Calculated properties

Q: What does r²SCAN give for Y2TiPt9 (space group P4/mmm)?
A: The DOS at the Fermi level is 0.55 per eV per atom.

Task: estimate the r²SCAN result for NiIr2InB (space group P4/mmm).
Answer: unscreened free-electron (Drude) plasma energy 2.32 eV, minimum Drude plasma frequency over polarization directions 2.06 eV, energy of the lowest-lying plasmon 10.52 eV, αs (opaque sample) 47 %, visible light transmission (VLT) through a 10 nm film 24 % and width of the hyperbolic frequency range 0.00 eV

Q: What does r²SCAN give for Pd6ScO8 (space group Fm-3m)?
A: The elastic modulus c11 is 203 GPa, the elastic modulus c12 is 143 GPa and the elastic modulus c44 is 34.4 GPa.

Q: What does r²SCAN give for Rb2Mg5P4 (space group Cmcm)?
A: The minimum magnesium–phosphorus bond distance d_min is 2.55 Å and the minimum rubidium–phosphorus bond distance d_min is 3.42 Å.

Q: What does r²SCAN give for Sr2Pd2Pt (space group Immm)?
A: The Vzz(Sr) is -4.69 ×10²¹ V/m², the η of the EFG at Sr is 0.37, the Sr quadrupolar coupling magnitude is 34.6 MHz, the max. NQR freq. (Sr) is 5.71 MHz, the Vzz(Pd) is 12.1 ×10²¹ V/m² and the η of the EFG at Pd is 0.38.

Task: estimate the r²SCAN result for RbUO3Cl (space group P21/m).
Answer: density-of-states mass of conduction electrons 21 m₀, effective density of states at the conduction band edge at 300 K 2.4e+21 per cm³, energy of the next conduction band above the lowest one 0.00 eV, mh* 5.3 m₀, valence band DOS mass 5.7 m₀ and NV (300 K) 3.5e+20 per cm³

Q: What does r²SCAN give for Ca2PdZn16 (space group R3m)?
A: The DOS at the Fermi level is 0.30 per eV per atom.

Q: What does r²SCAN give for ZrTaC2 (space group P4/mmm)?
A: The worst-axis resistivity scaling figure of merit ρ0 × λ is 10.6 ×10⁻¹⁶ Ω m².